First-principles data

r2SCAN on HSE06 geometries gives Zr on Si's site next to interstitial H in α-quartz SiO2 (P3221) (charge 0, spin 1/2, about C1 symmetry, nucleus: O with 2 Si at 1.61 Å, 3.72 Å from the atom with the most spin) (remark: this charge is never the stable one) a quadrupole coupling eQVzz/h of ¹⁷O of -5.41 MHz and a net spin on the atom (in its Voronoi cell) of 0.044 electrons.

r2SCAN on HSE06 geometries gives W substituting for Hf (W_Hf) in baddeleyite-type hafnia (charge -1, spin 3/2, about C1 symmetry, nucleus: O with 2 Hf at 2.03 to 2.11 Å and 1 W at 2.11 Å, 2.11 Å from the atom with the most spin) a quadrupole coupling eQVzz/h of ¹⁷O of -2.06 MHz and a net spin on the atom (in its Voronoi cell) of 0.087 electrons.